compound & system & method & remark & result \\
\hline
structurally rearranged amorphous Si₃N₄ surface bearing NH₂ and NH groups & one impact of a neutral 50 eV Ar atom, incident at 75° from the normal, on a line that passes 0.93 Å from H 0.8 Å below the top and 1.55 Å from N 1.4 Å below the top, slab at 0 K, depths below the host's highest atom, negative above it & r2SCAN molecular dynamics & one trajectory, not a mean; a learned potential made the glass & kinetic energy (KE) of the substrate atoms at a simulation time of 176.7 fs 3.31 eV \\
Si(100)-(2×1), with one F on each dimer atom & one impact of a neutral 25 eV F atom, incident along the normal, aimed at a point 0.1 Å from the highest Si atom, on a line that passes 0.59 Å from F 1.5 Å above the top and 0.10 Å from Si at the top, slab at 0 K, depths below the host's highest atom, negative above it & r2SCAN molecular dynamics & one trajectory, not a mean & kinetic energy (KE) of the substrate atoms at a simulation time of 0.6 fs 0.00 eV; kinetic energy (KE) of the substrate atoms at a simulation time of 4.5 fs 0.00 eV; kinetic energy (KE) of the substrate atoms at a simulation time of 8.5 fs 0.02 eV; kinetic energy (KE) of the substrate atoms at a simulation time of 12.8 fs 1.59 eV; kinetic energy (KE) of the substrate atoms at a simulation time of 16.9 fs 8.24 eV; kinetic energy (KE) of the substrate atoms at a simulation time of 18.7 fs 12.16 eV \\
pristine monoclinic HfO₂(-111) & one impact of a neutral 25 eV Br atom, incident along the normal, aimed at a point 0.1 Å from the highest Hf atom, on a line that passes 1.69 Å from O at the top and 0.10 Å from Hf 0.9 Å below the top, slab at 0 K, depths below the host's highest atom, negative above it & r2SCAN molecular dynamics & the total energy wasn't well conserved; one trajectory, not a mean & kinetic energy (KE) of the substrate atoms at a simulation time of 53.3 fs 17.72 eV; kinetic energy (KE) of the substrate atoms at a simulation time of 72.8 fs 14.63 eV; kinetic energy (KE) of the substrate atoms at a simulation time of 92.2 fs 10.10 eV; kinetic energy (KE) of the substrate atoms at a simulation time of 113.1 fs 6.86 eV; kinetic energy (KE) of the substrate atoms at a simulation time of 134.4 fs 6.85 eV; kinetic energy (KE) of the substrate atoms at a simulation time of 174.4 fs 6.10 eV \\
α-cristobalite SiO2(101) with 4.9 F per nm² & one impact of a neutral 25 eV Ar atom, incident along the normal, aimed at a point 0.1 Å from the highest Si atom, on a line that passes 0.72 Å from F 1.3 Å above the top and 0.10 Å from Si 0.1 Å below the top, slab at 0 K, depths below the host's highest atom, negative above it & r2SCAN molecular dynamics & one trajectory, not a mean & kinetic energy (KE) of the substrate atoms at a simulation time of 68.2 fs 9.89 eV; kinetic energy (KE) of the substrate atoms at a simulation time of 111.5 fs 9.02 eV; kinetic energy (KE) of the substrate atoms at a simulation time of 155.4 fs 6.95 eV; kinetic energy (KE) of the substrate atoms at a simulation time of 176.4 fs 8.09 eV; kinetic energy (KE) of the substrate atoms at a simulation time of 219.1 fs 7.23 eV; kinetic energy (KE) of the substrate atoms at a simulation time of 261.5 fs 6.21 eV \\